MgCu2-type GdCo₂ was studied in r2SCAN meta-GGA, where its formation enthalpy equals -0.1 eV atom⁻¹.
triclinic Ge₃Se₄ (space group P1̄) was studied in r2SCAN+rVV10, where its formation enthalpy equals -0.2 eV atom⁻¹.
Within r2SCAN+rVV10, Pr2SeS2 (space group P-3m1) is found to have a formation enthalpy of -2.3 eV atom⁻¹.
Within r2SCANh, TlAg7Ga8O16 (space group P1) is found to have a formation enthalpy of -1.4 eV atom⁻¹.
orthorhombic Sc₃SbTe₂ (space group Cmcm) was studied in r2SCAN+rVV10, where its formation enthalpy equals -1.3 eV atom⁻¹.
Within DFT (PBEsol), orthorhombic SrUO₄ (space group Pbcm) is found to have a formation enthalpy of -3.2 eV atom⁻¹. Experimentally, it has a formation enthalpy of -1990.8 kJ/mol (β, 298 K).
Within r2SCAN+rVV10, monoclinic Nb₂S₃ (space group P2₁/m) is found to have a formation enthalpy of -1.3 eV atom⁻¹.
Tb5Pd2Bi (space group I4/mcm) was studied in r2SCAN meta-GGA, where its formation enthalpy equals -0.8 eV atom⁻¹.